- In4GeBi2Te [I-42m]: PET-OMAD-S+D3(BJ) (machine-learned potential) (remark: without LO-TO splitting) highest zone-center phonon frequency 224 cm⁻¹
- ScSiSe3 [R-3], +1.5% biaxial strain in the (0001) plane: rev-vdW-DF2 volume 24.8 Å³ per atom